- GaO (space group Immm), +4.5% biaxial strain in the (001) plane: DFT-HSE06 computed min. direct gap 2.432 eV
- Ca3S2Te (space group P-3m1), -2.25% biaxial strain in the (0001) plane: DD-r2SCANH computed band-gap energy 2.2 eV